How well do first-principles methods describe α-W2C (P-3m1)?

Formation energy
- calculated, PET-MAD-S 1.6 (machine-learned potential): 0.015 eV/atom
- calculated, revTPSS: -0.015 eV/atom
- calculated, GGA-PBEsol: -0.027 eV/atom
- calculated, r2SCAN meta-GGA: 0.066 eV/atom
- calculated, RPA@r2SCAN: 0.019 eV/atom
- calculated, MACE-MPA-0 (machine-learned potential): 0.006 eV/atom
- calculated, BEEF-vdW: 0.03 eV/atom
- calculated, PET-OMAD-S (machine-learned potential): -0.01 eV/atom
- calculated, HSE06 hybrid DFT: 0.045 eV/atom
- calculated, LAK: 0.118 eV/atom
- calculated, r2SCAN+rVV10: 0.052 eV/atom
- calculated, SG4: -0.022 eV/atom
- lab: -26.4 kJ/mol, or -0.0912 eV/atom (formation enthalpy, 298 K)